PET-OMAD-S (machine-learned potential) predicts that GaSc3YN5 (space group Cm) has a polycrystalline shear modulus in the Voigt-Reuss-Hill approximation of 104.4 GPa and a polycrystalline Young's modulus (Hill) of 261.2 GPa.
PET-OMat-S (machine-learned potential) gives Al2IrLi (space group Fm-3m) a polycrystalline shear modulus in the Voigt-Reuss-Hill approximation of 60.74 GPa, a polycrystalline Young's modulus (Hill) of 158.5 GPa, a C11 of 169.3 GPa, a C12 of 118.2 GPa, a C44 of 107.0 GPa and a Poisson's ratio (Hill) of 0.305.
PET-MAD-S 1.6 (machine-learned potential) predicts that Mg3GaN (space group Pm-3m) has a polycrystalline shear modulus in the Voigt-Reuss-Hill approximation of 49.20 GPa, a polycrystalline Young's modulus (Hill) of 120.6 GPa, a C11 of 115.9 GPa, a C12 of 51.98 GPa, a C44 of 65.72 GPa and a Poisson's ratio (Hill) of 0.226.
DFT-PBEsol gives MgPbAl4O8 (space group F-43m) (on the lattice of MgCdAl4O8) a polycrystalline shear modulus in the Voigt-Reuss-Hill approximation of 41.62 GPa, a polycrystalline Young's modulus (Hill) of 117.5 GPa, a C11 of 276.6 GPa, a C12 of 192.1 GPa and a C44 of 41.22 GPa.
SevenNet-l3i5+D3(BJ) (machine-learned potential) predicts that AlGa2N3 (space group Immm) has a polycrystalline shear modulus in the Voigt-Reuss-Hill approximation of 112.3 GPa and a polycrystalline Young's modulus (Hill) of 291.0 GPa.
PET-MAD-S 1.6 (machine-learned potential) gives W2GeSi3 (space group Cm) a polycrystalline shear modulus in the Voigt-Reuss-Hill approximation of 162.8 GPa, a polycrystalline Young's modulus (Hill) of 381.1 GPa, a Poisson's ratio (Hill) of 0.170, a longitudinal wave velocity of the polycrystalline aggregate of 6.231 km/s, a transverse wave speed cT in a polycrystalline solid of 3.928 km/s and an elastic Debye temperature θD of 537.2 K.
PET-OMAD-S+D3(BJ) (machine-learned potential) gives Bi4Te2Se (space group R-3m) a polycrystalline shear modulus in the Voigt-Reuss-Hill approximation of 16.43 GPa, a polycrystalline Young's modulus (Hill) of 44.09 GPa, a C11 of 67.43 GPa, a C12 of 27.74 GPa, a C13 of 42.74 GPa and a C33 of 56.74 GPa.
PET-OMat-S (machine-learned potential) predicts that AlCuIr (space group F-43m) has a polycrystalline shear modulus in the Voigt-Reuss-Hill approximation of 3.16 GPa, a polycrystalline Young's modulus (Hill) of 9.42 GPa, a C11 of 161.4 GPa, a C12 of 158.3 GPa, a C44 of 5.02 GPa and a Poisson's ratio (Hill) of 0.490.
DFT-PBEsol predicts that ordered PbS0.2Se0.8 (space group I4/mmm) has a polycrystalline shear modulus in the Voigt-Reuss-Hill approximation of 30.65 GPa, a polycrystalline Young's modulus (Hill) of 77.52 GPa, a C11 of 94.11 GPa, a C12 of 58.02 GPa and a C13 of 12.38 GPa.
SevenNet-0+D3(BJ) (machine-learned potential) gives Sc2H3Br3 (space group R32) a polycrystalline shear modulus in the Voigt-Reuss-Hill approximation of 25.50 GPa, a polycrystalline Young's modulus (Hill) of 68.60 GPa and a Poisson's ratio (Hill) of 0.345.
MACE-MPA-0 (machine-learned potential) predicts that TiPb2SiO6 (space group Fm-3m) has a polycrystalline shear modulus in the Voigt-Reuss-Hill approximation of 88.79 GPa, a polycrystalline Young's modulus (Hill) of 230.0 GPa, a Poisson's ratio (Hill) of 0.295, a longitudinal wave velocity of the polycrystalline aggregate of 6.024 km/s, a transverse wave speed cT in a polycrystalline solid of 3.246 km/s and an elastic Debye temperature θD of 477.2 K.
DFT-PBE gives MgGeN2 (space group R3m) a polycrystalline shear modulus in the Voigt-Reuss-Hill approximation of 68.72 GPa, a polycrystalline Young's modulus (Hill) of 175.0 GPa, a C11 of 243.7 GPa, a C12 of 86.39 GPa, a C13 of 52.74 GPa and a C33 of 288.6 GPa.
PET-OMat-S+D3(BJ) (machine-learned potential) predicts that HfTiS4 (space group P-3m1) has a polycrystalline shear modulus in the Voigt-Reuss-Hill approximation of 29.32 GPa, a polycrystalline Young's modulus (Hill) of 71.39 GPa, a C11 of 130.6 GPa, a C12 of 28.99 GPa, a C13 of 11.52 GPa and a C33 of 53.92 GPa.
DFT-PBEsol gives ordered In0.5Al0.5P0.25Sb0.75 (space group Pmm2) a polycrystalline shear modulus in the Voigt-Reuss-Hill approximation of 26.55 GPa, a polycrystalline Young's modulus (Hill) of 68.29 GPa, a Poisson's ratio (Hill) of 0.286, a hardness (Vickers, empirical estimate) of 4.009 GPa and a longitudinal wave velocity of the polycrystalline aggregate of 4.289 km/s.
PET-OMat-S (machine-learned potential) gives ordered Sn0.5Si0.5C (space group P3m1) (P3m1-type order, 38% pairs of dissimilar atoms) a polycrystalline shear modulus in the Voigt-Reuss-Hill approximation of 118.0 GPa, a polycrystalline Young's modulus (Hill) of 283.0 GPa, a highest Γ-point phonon frequency of the simulation cell of 858.6 cm⁻¹ and a total energy with respect to the P63mc-ordered phase of 7.525 meV per atom.
MACE-MPA-0 (machine-learned potential) gives Mo2Zr3Si3 (space group P63/mcm) a polycrystalline shear modulus in the Voigt-Reuss-Hill approximation of 79.65 GPa, a polycrystalline Young's modulus (Hill) of 207.2 GPa, a C11 of 300.1 GPa, a C12 of 135.1 GPa, a C13 of 76.44 GPa and a C33 of 385.6 GPa.